Calculations on the reaction O-GaMe2* + Me2NNH2 → O-GaMe(NHNMe2)* + CH4 (co-reactant's ligand exchange; following O-H* + GaMe3 → O-GaMe2* + CH4; the grafted Ga is bonded to one O and one OH of the surface) on α-cristobalite SiO2(101) with 4.9 single silanols per nm² (1.63 nm² cell) with RPBE//r2SCAN+rVV10 (remark: r2SCAN+rVV10 missed its lab check on barriers) yield an energy barrier relative to the adsorbed reactants of 1.33 eV, a transition-state energy relative to the separated reactants of 0.78 eV and a ΔE‡_rev (adsorbed products → TS) of 1.02 eV. Calculations on the etch step (*Si)GeH2(OH) + H(g) → *Si• + GeH3(OH)(g) (H• breaking the last Ge-Si back bond, from the Ge side) on Si(111) with a monolayer of H (one on each outermost Si atom) (1.15 nm² cell) with HSE06-D3(BJ)//r2SCAN+rVV10 with a ωB97M-V cluster correction (remark: r2SCAN+rVV10 missed its lab check on barriers; a lower path may exist; for an etchant aimed at that atom, though a free one may go elsewhere; semilocal DFT tends to lower or remove radicals' barriers) yield an activation barrier relative to the adsorbed reactants of 0.24 eV, a transition-state energy relative to the separated reactants of 0.26 eV, a ΔE‡_rev (adsorbed products → TS) of 1.30 eV and an overall barrier height (greatest energy of any state above any preceding one, desorption steps included) of 0.31 eV. Calculations on the reaction AsH3(g) + Cl* → AsH2* + HCl(g) (exchange with a surface group; the two bonds swap partners) at a surface Ge atom on Cl/Ge(110) (1.36 nm² cell) with HSE06-D3(BJ)//r2SCAN+rVV10 (remark: not checked against measurements; includes the strain of a crowded layer) yield an activation barrier relative to the adsorbed state of 2.02 eV, a transition-state energy relative to the separated reactants of 1.82 eV, a ΔE‡_rev (adsorbed products) of 2.28 eV and an overall kinetic barrier for reaction and desorption (largest cumulative climb between any state and a later one) of 2.02 eV. Calculations on the etch step CH2F2(g) → CH2F (on 1 N) + F (on 1 Si), with the surface's N-Si parted (CH2F2 breaking its C-F bond) on clean β-Si₃N₄(101̄0) surface (1.32 nm² cell) with HSE06-D3(BJ)//r2SCAN+rVV10 (remark: not checked against measurements) yield an activation energy relative to the start of the reaction path of 0.08 eV, a transition-state energy relative to the separated reactants of -0.77 eV and a backward activation energy E_a,b of 4.06 eV.